- CaCdIn(OH)S3 (R-3m): HSE06+D3 calculated bandgap 2.07 eV
- Mg4W3Mo2N10H2 (Cmcm): HSE06 hybrid DFT calculated bandgap 1.53 eV
- Mg3Be8SnTe12 (P1): DD-RSH-CAM with spin-orbit coupling calculated bandgap 1.21 eV
- LiIn4Al3As6Te2 (P-4m2): HSE06 hybrid DFT calculated bandgap 1.47 eV